First-principles data

[SOGGA] CaMgAl₄ (F4̄3m), neutral vacant Al site (Va_Al), 48-atom cell: DOS within ~0.4 eV of E_F = 0.517 states/eV per atom